Simulation summary

Compound; Symmetry; System; Functional; Mean electron mass [m_e]
LaYAl2O6; I-42m; +1.6% biaxial strain in the (001) plane; DFT-PBEsol; 0.65